compound; symmetry; system; theory; remark; surface energy [J/m2]
(0 0 1) Mo3Ge2Si4 surface; I4/mmm; 11.9 Å film; SevenNet-0 (machine-learned potential); -; 1.23
ZrTiCu; P4/nmm; (100) surface, 4.6 Å film; LDA; doubtful: it includes the strain energy of another functional's geometry; 2.24